{"formula": "amorphous InGaZnO4", "case": "O atom (bonded to 1 In and 2 Ga; 3.31 Å from the defect) at an O vacancy holding one H (charge -1; as H on metal; the missing O was bonded to 3 In and 1 Ga; nearest metals Ga at 2.0 Å, Ga at 2.2 Å, In at 2.3 Å, In at 2.3 Å and In at 2.9 Å)", "xc": "HSE06 on r2SCAN geometries", "remark": "such values missed their lab check; a learned potential made the glass; metals trap two of the electrons, and in HSE06 such forms are almost never as stable as charge +1; includes a lasting rearrangement of the glass", "C_Q (e²qQ/h) of ¹⁷O [MHz]": -4.58}